DFT results

- Ca6SnPbO2 (Fm-3m): MACE-MPA-0 (machine-learned potential) bulk modulus 57 GPa